crystal, system, method, remark, shortest distance from the molecule's Cl to the surface's Cu [Å], shortest distance from the molecule's Mo to the surface's Cu [Å], height of the precursor's Mo above the undisturbed layer's top heavy atom [Å], net Bader charge of the adsorbed molecule [e]
pristine Cu(111), "MoCl5 adsorbed on a full inhibitor layer of acetylacetone (enol) (bound by Hacac → C5H7O2* + ½ H2; 2.7 per nm²), in-plane cell area 1.48 nm²", r2SCAN+rVV10, "the inhibitors move aside, over an unknown barrier", 2.40, 2.72, -1.3, -1.53